Calculated properties

Task: estimate the rev-vdW-DF2 result for ordered Hf0.5Zr0.5S2 (P3m1, trigonal).
Answer: harmonic mean of the directional hole effective masses 0.760 m_0, GH 22.54 GPa, aggregate Young's modulus Y (VRH) 56.31 GPa, C11 138.2 GPa and C12 27.82 GPa

Task: estimate the DFT (PBEsol) result for MnTiO3-I (+1% [0001] uniaxial strain) (remark: doubtful).
Answer: conduction-band effective mass 2.25 m_0

Q: What does DFT (PBE) give for BaCdSb2 (I4/mmm, tetragonal)?
A: The average volume per atom is 33 A^3/atom.

Task: estimate the DFT (PBEsol) result for RePt2Ni (P4/mmm, tetragonal) (remark: doubtful).
Answer: average band velocity magnitude at EF 2.919 10⁵ m/s

Task: estimate the DFT (PBE) result for Mo3Mn2FeB (Fd-3m, cubic).
Answer: ΔHf 0.0 eV/atom

Task: estimate the DFT (r2SCAN) result for ordered Sc0.5Al0.5N (R-3m, rhombohedral) (+3% [11-20] uniaxial strain) (remark: without LO-TO splitting).
Answer: highest Γ-point phonon frequency 693 cm^-1

Q: What does PET-OMAD-S (machine-learned potential) give for HfTi2V3N6 (C2/m, monoclinic) (+1% [001] uniaxial strain)?
A: The average volume per atom is 9 A^3/atom.

Q: What does DFT (PBEsol) give for Bi2FeAlO6 (R3, rhombohedral) (+2.25% [0001] uniaxial strain) (remark: not the ground state)?
A: The lattice parameter a is 5.457 Å, the cell parameter along the c axis is 13.86 Å, the mass per unit volume is 8.317 g/cc, the mean NN distance is 1.992 Å, the shortest center-to-vertex distance in the O coordination polyhedron is 1.884 Å and the distance from oxygen to the furthest atom in its first coordination sphere is 1.988 Å.